{"formula": "Si2N2O", "sg": "Cmc21", "case": "Bi on Si's site, charge 0, spin 1/2, about C1 symmetry, nucleus: N with 2 Si at 1.68 Å and 1 Bi at 2.11 Å, 3.95 Å from the atom with the most spin", "xc": "HSE06", "net p spin on the atom (in its PAW sphere) [electrons]": 0.165}
{"formula": "antiferrodistortive SrTiO3", "case": "Sc_Ti–Na_Sr center, charge -1, spin 1/2, about C1 symmetry, nucleus: O with 1 Ti at 1.88 Å, 1 Sc at 2.06 Å, 1 Na at 2.70 Å and 2 Sr at 2.70 to 2.87 Å, 2.53 Å from the atom with the most spin", "xc": "HSE06", "remark": "this charge is never the stable one; some of the distortion may be the host's own", "net p spin on the atom (in its PAW sphere) [electrons]": 0.125}